Simulation summary

When C₁₈H₁₈N₂O [P2₁, no. 4] is calculated with r2SCAN+rVV10, the n(C 2p) per atom summed over filled states is 2.8, the barycentre of the filled part of the C 2p band referenced to the valence band edge E_v is -5.09 eV, the n(H 1s) per atom summed over filled states is 0.7, the barycentre of the filled part of the H 1s band referenced to the valence band edge E_v is -5.70 eV, the n(O 2p) per atom summed over filled states is 4.6 and the barycentre of the filled part of the O 2p band referenced to the valence band edge E_v is -4.36 eV.

We ran DFT-r2SCAN on InSr₂LiGe₂ [Pnma, no. 62] and found that its n(Ge 4p) per atom summed over filled states is 3.7 and its occupied Ge 4p band centre relative to E_F is -1.94 eV.

We ran r2SCAN+rVV10 on PtTe₂Br [C2/m, no. 12] and found that its n(Pt 5d) per atom summed over filled states is 8.9, its occupied Pt 5d band centre relative to E_F is -3.79 eV, its n(Te 5s) per atom summed over filled states is 1.9, its occupied Te 5s band centre relative to E_F is -11.38 eV, its n(Te 5p) per atom summed over filled states is 3.8 and its occupied Te 5p band centre relative to E_F is -3.43 eV.

We ran DFT-r2SCAN on Cu₃Ni [Cmmm, no. 65] and found that its n(Ni 3d) per atom summed over filled states is 8.9, its occupied Ni 3d band centre relative to E_F is -1.67 eV, its n(Cu 3d) per atom summed over filled states is 9.8 and its occupied Cu 3d band centre relative to E_F is -3.00 eV.

We ran DFT-r2SCAN on Zn₂NaRbP₂ [P-3m1, no. 164] and found that its n(Rb 4p) per atom summed over filled states is 6.0, its barycentre of the filled part of the Rb 4p band referenced to the valence band edge E_v is -12.14 eV, its n(Zn 3d) per atom summed over filled states is 10, its barycentre of the filled part of the Zn 3d band referenced to the valence band edge E_v is -7.14 eV, its n(P 3p) per atom summed over filled states is 4.8 and its barycentre of the filled part of the P 3p band referenced to the valence band edge E_v is -2.22 eV.

We ran r2SCAN+rVV10 on TlMgAsI6 [P312] and found that its n(Tl 6s) per atom summed over filled states is 2.0, its barycentre of the filled part of the Tl 6s band referenced to the valence band edge E_v is -3.94 eV, its n(Tl 6p) per atom summed over filled states is 1.0, its n(As 4s) per atom summed over filled states is 2.0, its barycentre of the filled part of the As 4s band referenced to the valence band edge E_v is -10.10 eV and its n(As 4p) per atom summed over filled states is 2.7.

When HgK₂Po₂ [Ibam, no. 72] is calculated with r2SCAN+rVV10, the n(K 3p) per atom summed over filled states is 6.0, the barycentre of the filled part of the K 3p band referenced to the valence band edge E_v is -14.11 eV, the n(Hg 5d) per atom summed over filled states is 10, the barycentre of the filled part of the Hg 5d band referenced to the valence band edge E_v is -6.77 eV, the n(Po 6p) per atom summed over filled states is 5.0 and the barycentre of the filled part of the Po 6p band referenced to the valence band edge E_v is -1.22 eV.

When copper metavanadate (CuV₂O₆) [C2/c, no. 15] is calculated with r2SCAN+U, the n(Cu 3d) per atom summed over filled states is 9.1, the barycentre of the filled part of the Cu 3d band referenced to the valence band edge E_v is -2.98 eV, the n(V 3d) per atom summed over filled states is 2.9, the barycentre of the filled part of the V 3d band referenced to the valence band edge E_v is -3.27 eV, the n(O 2p) per atom summed over filled states is 4.8 and the barycentre of the filled part of the O 2p band referenced to the valence band edge E_v is -2.36 eV.

We ran DFT-r2SCAN on In₃Y₁₂La [P4/mmm, no. 123] and found that its n(La 5d) per atom summed over filled states is 2.7, its occupied La 5d band centre relative to E_F is -1.02 eV, its n(La 4f) per atom summed over filled states is 0.1, its occupied La 4f band centre relative to E_F is -0.56 eV, its n(Y 4d) per atom summed over filled states is 2.0 and its occupied Y 4d band centre relative to E_F is -1.12 eV.

When Mo₃ThRb₂O₁₂ [C2/c, no. 15] is calculated with DFT-r2SCAN, the n(Mo 4d) per atom summed over filled states is 3.4, the barycentre of the filled part of the Mo 4d band referenced to the valence band edge E_v is -3.47 eV, the n(O 2p) per atom summed over filled states is 4.7 and the barycentre of the filled part of the O 2p band referenced to the valence band edge E_v is -1.81 eV.

When YbRa₂B₆O₁₂ [R-3, no. 148] is calculated with DFT-r2SCAN, the n(O 2p) per atom summed over filled states is 4.2 and the occupied O 2p band centre relative to E_F is -7.55 eV.

We ran DFT-r2SCAN on Zn₂Ni₈As [Immm, no. 71] and found that its n(As 4p) per atom summed over filled states is 3.8 and its occupied As 4p band centre relative to E_F is -5.42 eV.